DFT results

transition-state theory on HSE06-D3(BJ)//r2SCAN+rVV10 gives HfCl4 adsorbed on a full inhibitor layer of dichlorodimethylsilane (bound by SiMe2Cl2 + H* → SiC2H6Cl* + HCl; 2.6 per nm²) on amorphous Si3N4 with 4.3 NH2 and 4.3 NH per nm² (1.16 nm² cell, gas at 10 Pa) (remark: not checked against measurements; one patch of a glass that a learned potential made; the slab has a lower form; with estimated vibrations) a base-10 logarithm of the equilibrium fractional coverage of the intact adsorbate at 250 °C, without reactions of -8.1.